DFT results

- (10-10) face of β-Si3N4, initially adsorbate-free, following HF uptake of 2.3 molecules/nm², A = 1.32 nm² per surface cell: r²SCAN+rVV10 (remark: a rebuilt layer, which a real surface needn't reach; from a provisional projection) average ICOHP of the H-N bonds for added H coordinated to 1 N -8.61 eV, avg. H-N bond order from ICOBI, added H on 1 N 0.82
- AlN(10-10) slab with 2.2 HCl per nm² adsorbed on its originally bare surface, A = 0.93 nm² per surface cell: r²SCAN+rVV10 (remark: from a provisional projection) average ICOHP of the H-N bonds for added H coordinated to 1 N -8.53 eV, avg. H-N bond order from ICOBI, added H on 1 N 0.83